First-principles data

| crystal | symmetry | functional | result |
|---|---|---|---|
| Pb₃Mg₄Na₄ | Pmmm, No. 47 | r2SCAN | ΔEf -0.2 eV atom⁻¹ |
| Ir2AsO5 | Pnma | r²SCAN+rVV10 | largest site-resolved magnetic moment 0.19 μ_B; saturation magnetic polarisation Js 0.00 T; absolute spin polarisation at the Fermi level 0.00 %; energy advantage of parallel spin alignment over the best alternative arrangement -6 meV per magnetic atom |